Calculated properties

[MACE-MPA-0 (machine-learned potential)] SrLaTi2O6 in Pmn21, H substituting for O (site 3 of 4), 1 in 24: substitution energy = 5.2 eV